| crystal | space group | method | K$_{0}$ [GPa] |
|---|---|---|---|
| CsSmW$_{2}$O$_{8}$ | C2/c | r2SCAN | 99 |
| MgTiNi | P4/nmm | r2SCAN | 81 |
| Rb$_{2}$Zr$_{3}$Te$_{6}$ | C2/m | r2SCAN | 29 |
| Cu$_{3}$AuAl$_{4}$Te$_{8}$ | P1 | r2SCAN+rVV10 | 59 |
| MoNiB$_{2}$ | Pnma | r2SCAN | 306 |
| Po2TeSe6 | C2/m | r2SCAN+D4 | 27 |
| Cu$_{3}$SiSe$_{4}$ | I-42m | r2SCAN+rVV10 | 79 |
| Zr$_{5}$ZnSb$_{2}$ | I4/mcm | r2SCAN | 117 |
| Zr2Co2Pb | P4/mbm | r2SCAN | 124 |
| HfIrGe | Pnma | r2SCAN | 211 |
| Sc$_{2}$MoO$_{6}$ | P4$_{2}$/mnm | r2SCAN+U | 197 |
| HfZr$_{4}$N$_{6}$ | Cmcm | PBEsol | 240 |
| Zr5VSb2 | I4/mcm | r2SCAN | 105 |
| CuAu-I ordered InGaAs$_{2}$ | P-4m2 | r2SCAN | 64 |
| Gd$_{2}$SiI$_{2}$ | P-3m1 | r2SCAN | 18 |
| CrP3O9 | P21/c | r2SCAN+U | 55 |
| Y$_{3}$AsSe$_{2}$ | Immm | r2SCAN | 82 |
| Y$_{3}$Te$_{2}$ | P-3m1 | r2SCAN+rVV10 | 57 |
| Hf$_{2}$Al$_{4}$C$_{5}$ | P6$_{3}$mc | r2SCAN | 199 |
| Rh$_{2}$SnBi | P-6m2 | r2SCAN | 138 |
| LaSnBi | Cmcm | PBEsol | 57 |
| Hf$_{6}$C$_{5}$O | C2/m | r2SCAN | 242 |
| PdV2O6 | C2/c | r2SCAN | 59 |
| Ta$_{4}$Mo$_{3}$Fe | Pmmm | r2SCAN | 227 |